Calculated properties

GeSiO₄ (Pmn2₁), shear strain of +1.5% between the [001] and [100] directions / DFT-PBEsol / mean nearest-neighbour distance 1.808 Å / minimum distance from Si to its nearest neighbors 1.782 Å / maximum first-shell bond length around silicon 1.822 Å
SrTl (Pm3̄m), +2.4% (001) biaxial strain, out-of-plane dimension fixed / DFT-PBEsol / mean nearest-neighbour distance 3.541 Å / minimum distance from Tl to its nearest neighbors 3.541 Å / maximum first-shell bond length around thallium 3.541 Å
KLaSn2O6 (P4/mmm), +1.5% biaxial strain in the (001) plane, other dimensions held / DFT-PBE / mean nearest-neighbour distance 2.231 Å / minimum distance from Sn to its nearest neighbors 2.045 Å / maximum first-shell bond length around tin 2.103 Å
SiBr3 (C2/m), +2.25% shear strain between [100] and [010] / r2SCAN+D3(BJ) / mean nearest-neighbour distance 2.202 Å / minimum distance from Si to its nearest neighbors 2.201 Å / maximum first-shell bond length around silicon 2.326 Å
WPtSe4 (P3m1), on the lattice of WSnSe4 / r2SCAN+rVV10 / mean nearest-neighbour distance 2.542 Å / average nearest-neighbor distance at the 6-coordinate Pt site 2.497 Å
TaCrN₂ (Imm2), using the TaWN₂ cell parameters / DFT-PBE / mean nearest-neighbour distance 2.174 Å / average nearest-neighbor distance at the 6-coordinate Cr site 2.226 Å
Cd2ZnCl6, sheet, on the lattice of Mg2ZnCl6 / DFT-PBE / mean nearest-neighbour distance 2.538 Å / thickness t measured between outermost atomic centres 3.134 Å / average nearest-neighbor distance at the 6-coordinate Cd site 2.623 Å
Re2S3Se, sheet / DFT-PBE / mean nearest-neighbour distance 2.421 Å / thickness t measured between outermost atomic centres 3.402 Å / a 3.075 Å / b lattice parameter 5.787 Å / average nearest-neighbor distance at the 6-coordinate Re site 2.453 Å
LaNi2SnSi (I4mm), on the lattice of LaNi2SnGe / DFT-PBE / mean nearest-neighbour distance 2.562 Å / average nearest-neighbor distance at the 4-coordinate Si site 2.352 Å
TiNbCo₆ (P6̄m2), shear strain of +2.25% between the [0001] and [11̄00] directions / DFT-PBEsol / mean nearest-neighbour distance 2.434 Å / minimum distance from Ti to its nearest neighbors 2.509 Å / maximum first-shell bond length around titanium 2.569 Å
TiSiO₄ (P2), +3% (100) biaxial strain, out-of-plane dimension fixed / DFT-PBEsol / mean nearest-neighbour distance 1.679 Å / minimum distance from O to its nearest neighbors 1.626 Å / maximum first-shell bond length around oxygen 1.817 Å
CdZn₂S₃ (P3m1), -3.6% [11̄00] uniaxial strain, lateral dimensions fixed / DFT (r2SCAN) / mean nearest-neighbour distance 2.337 Å / minimum distance from S to its nearest neighbors 2.299 Å / maximum first-shell bond length around sulfur 2.503 Å
Ta₂O₅ (Cmmm), +1% (100) biaxial strain, out-of-plane dimension fixed / DFT (r2SCAN) / mean nearest-neighbour distance 1.948 Å / minimum distance from O to its nearest neighbors 1.914 Å / maximum first-shell bond length around oxygen 2.230 Å
GaAl₃O₆ (R3), +2% [112̄0] uniaxial strain, lateral dimensions fixed / DFT-PBEsol / mean nearest-neighbour distance 1.883 Å / minimum distance from Ga to its nearest neighbors 1.916 Å / maximum first-shell bond length around gallium 2.125 Å
PbHg₂I₆ (R3m), using the PbCd₂I₆ cell parameters / PBE+D3(BJ) / mean nearest-neighbour distance 3.099 Å / average nearest-neighbor distance at the 6-coordinate Hg site 3.043 Å
TiMo₂ (Fmmm), +2% [010] uniaxial strain, lateral dimensions fixed / DFT-PBE / mean nearest-neighbour distance 2.690 Å / minimum distance from Ti to its nearest neighbors 2.740 Å / maximum first-shell bond length around titanium 2.813 Å
IrNiGeSi (Pmn2₁), shear strain of +1.5% between the [010] and [001] directions / DFT-PBEsol / mean nearest-neighbour distance 2.382 Å / minimum distance from Ge to its nearest neighbors 2.392 Å / maximum first-shell bond length around germanium 2.820 Å
Mn₅Ge₃ (P6₃/mcm), using the Mn₅Si₃ cell parameters / DFT-PBE / mean nearest-neighbour distance 2.387 Å / average nearest-neighbor distance at the 11-coordinate Ge site 2.534 Å
GaS (P6₃mc), using the GaSe cell parameters / PBE+D3(BJ) / mean nearest-neighbour distance 2.400 Å / average nearest-neighbor distance at the 3-coordinate S site 2.400 Å
HfRhGe (P6̄2m), +3% (101̄0) biaxial strain, out-of-plane dimension fixed / DFT (r2SCAN) / mean nearest-neighbour distance 2.639 Å / minimum distance from Hf to its nearest neighbors 2.814 Å / maximum first-shell bond length around hafnium 3.476 Å
SrPbZr2O6 (Pmm2), on the lattice of SrPbTi2O6 / DFT-PBE / mean nearest-neighbour distance 2.079 Å / average nearest-neighbor distance at the 5-coordinate Zr site 2.002 Å
NbSn₂O₆ (P3̄m1), using the NbTi₂O₆ cell parameters / DFT-PBE / mean nearest-neighbour distance 2.090 Å / average nearest-neighbor distance at the 8-coordinate Sn site 2.137 Å
ReWSe4, sheet / DFT-PBE / mean nearest-neighbour distance 2.533 Å / thickness t measured between outermost atomic centres 3.731 Å / a 3.266 Å / b lattice parameter 5.932 Å / average nearest-neighbor distance at the 8-coordinate Re site 2.621 Å
ZrVTe₈ (P422), +1% [110] uniaxial strain, lateral dimensions fixed / DFT-PBEsol / mean nearest-neighbour distance 2.830 Å / minimum distance from Te to its nearest neighbors 2.818 Å / maximum first-shell bond length around tellurium 2.939 Å